Calculated properties

Within HSE06+D3(BJ), ZrNb2WSe8 (space group Pmm2) is found to have a computed band gap of 0.00 eV.
Experimentally, LaSn3 (Pm-3m) has a = 4.782 Å (ordered Cu3Au type). L12 LaSn3 (space group Pm-3m) was studied in PBEsol, where its unit cell dimension a equals 4.730 Å, its density ρ equals 7.766 g/cc and its mean nearest-neighbour distance equals 3.345 Å.
tetragonal LaBi2O4I (space group P4/mmm) was studied in BEEF-vdW, where its Hill-averaged shear modulus GH equals 29.38 GPa, its isotropic Young's modulus in the Voigt–Reuss–Hill (VRH) scheme equals 75.39 GPa, its elastic constant C11 equals 133.6 GPa, its elastic constant C12 equals 61.71 GPa and its elastic constant C13 equals 26.32 GPa.
Within LDA, monoclinic Nb3VAu2 (space group C2/m) (remark: doubtful: it includes the strain energy of another functional's geometry) is found to have an E_f of -0.10 eV/atom.
orthorhombic Ti2Ag3 (space group Cmcm) was studied in HSE06, where its computed band gap equals 0.00 eV.
Al2MoO6 (space group P-31m) was studied in PET-OMat-S+D3(BJ) (machine-learned potential), where its bulk modulus equals 236 GPa.
Within PBEsol, orthorhombic VCu5 (space group Cmmm) is found to have an atomic volume of 11.9 Å³ per atom.
Within HSE06+D3, Ca2PbBr6 (space group P-31m) is found to have a computed lowest direct band-gap energy E_dir of 4.617 eV, a Hill-averaged shear modulus GH of 6.40 GPa, an isotropic Young's modulus in the Voigt–Reuss–Hill (VRH) scheme of 16.30 GPa, an elastic constant C11 of 36.25 GPa, an elastic constant C12 of 9.94 GPa and an elastic constant C13 of 5.48 GPa.